DFT results

amorphous InGaZnO4, O atom (bonded to 3 In; to 3 In and 1 Ga without the defect; 1.60 Å from the defect) at an O vacancy (charge +2; the missing O was bonded to 2 In and 1 Zn; nearest metals In at 1.9 Å, In at 2.3 Å, Zn at 2.4 Å, Ga at 3.4 Å and Ga at 3.5 Å)
functional: HSE06 on r²SCAN geometries
remark: such values missed their lab check; a learned potential made the glass; includes a lasting rearrangement of the glass
quadrupole coupling C_Q of ¹⁷O: 6.15 MHz

amorphous indium gallium oxide with an atomic In:Ga ratio of 1:1, O atom (bonded to 2 In and 2 Ga; 3.43 Å from the defect) at interstitial H (charge +1; as a hydroxyl; nearest metals In at 2.6 Å, Ga at 2.8 Å, In at 2.8 Å, Ga at 3.0 Å and Ga at 3.0 Å)
functional: r2SCAN
remark: such values missed their lab check; a learned potential made the glass
quadrupole coupling C_Q of ¹⁷O: 1.37 MHz
field-gradient asymmetry η: 0.17

amorphous In-Ga-Zn oxide (In:Ga:Zn = 1:1:2), O atom (bonded to 2 In, 1 Ga and 1 Zn; to 2 In and 1 Ga without the defect; 3.43 Å from the defect) at an O vacancy (charge +2; the missing O was bonded to 3 In and 1 Zn; nearest metals In at 2.1 Å, In at 2.2 Å, Zn at 2.4 Å, In at 2.8 Å and Zn at 3.5 Å)
functional: r2SCAN
remark: such values missed their lab check; a learned potential made the glass; includes a lasting rearrangement of the glass
quadrupole coupling C_Q of ¹⁷O: 3.65 MHz
field-gradient asymmetry η: 0.72

In₂O₃ with an amorphous structure, O atom (bonded to 5 In at 2.17 to 2.53 Å), quenched structure 4, no defects
functional: HSE06 on r²SCAN geometries
remark: such values missed their lab check; a learned potential made the glass
quadrupole coupling C_Q of ¹⁷O: 2.37 MHz